Calculated properties

compound, symmetry, functional, real part of the dielectric constant at a wavelength of 633 nm, "optical dielectric constant (imaginary part, 633 nm)"
trigonal Pt3Zn2Ga, #164, r²SCAN, -6.7, 8.3
MoSi2-type Ti2Zn, I4/mmm, r²SCAN, 0.29, 33
orthorhombic Nd2Zn5Sn, #63, r²SCAN, -1.5, 18
tetragonal MgV4Rh5, #123, r²SCAN, -2.5, 37
orthorhombic Sc3IrC4, #71, r²SCAN, 9.6, 10
Zr6SnBi2, P-62m, r²SCAN, -9.1, 19
tetragonal MoPt6In, #123, r²SCAN, 6.5, 41
tetragonal AcRuSiH, #129, r²SCAN, 6.3, 10